First-principles data

When orthorhombic In3AlSbP2As in No. 46 (-1% biaxial strain in the (001) plane) is calculated with HSE, the longest center-to-vertex distance in the Al coordination polyhedron is 2.625 Å and the lattice strain perpendicular to the (001) planes is 0.984 %.
When NdNiAl2 in Cmcm (+1% uniaxial strain along [001]) is calculated with GGA-PBEsol, the longest center-to-vertex distance in the Al coordination polyhedron is 2.766 Å.